DFT results

monoclinic zirconia (P2_1/c), Y_Zr, charge 0, spin 1/2, about C1 symmetry, nucleus: Zr with 7 O at 2.05 to 2.25 Å, 2.17 Å from the atom with the most spin | r2SCAN on HSE06 geometries (remark: a lower, rearranged state exists; the isotropic part lacks core polarization; in a test radical the isotropic part was over 25% off the all-electron value) | anisotropic component (A∥ − A_iso)/2 of the ⁹¹Zr hyperfine tensor: 0.50 MHz